Simulation summary

When Ba2 H3 I1 in P-3m1, #164 (face: (0 0 1)) is calculated with a learned potential, on slabs that it relaxed and DFT didn't, the average surface energy of the equilibrium crystal shape from slabs relaxed with a machine-learned potential rather than DFT is 0.44 J/m2, the Wulff area fraction of the main facet family from slabs relaxed with a machine-learning potential but not with DFT is 65 %, the flatness of the equilibrium crystal shape from slabs relaxed with a machine-learning potential rather than DFT is 1, the equilibrium morphology elongation (slabs optimised with an ML potential, not with DFT) is 1.08, the sphericity of the equilibrium crystal shape from slabs relaxed with a machine-learning potential rather than DFT is 0.89 and the area fraction of {001} facets in the Wulff shape (MLIP-relaxed slabs, no DFT relaxation) is 13 %.
We ran a learned potential, on slabs that it relaxed and DFT didn't on Y2B2Cl in P-6m2 (face: (0 0 1)) and found that its average surface energy of the equilibrium crystal shape from slabs relaxed with a machine-learned potential rather than DFT is 1.14 J/m2, its Wulff area fraction of the main facet family from slabs relaxed with a machine-learning potential but not with DFT is 35 %, its flatness of the equilibrium crystal shape from slabs relaxed with a machine-learning potential rather than DFT is 1.79, its equilibrium morphology elongation (slabs optimised with an ML potential, not with DFT) is 1, its sphericity of the equilibrium crystal shape from slabs relaxed with a machine-learning potential rather than DFT is 0.91 and its area fraction of {001} facets in the Wulff shape (MLIP-relaxed slabs, no DFT relaxation) is 35 %.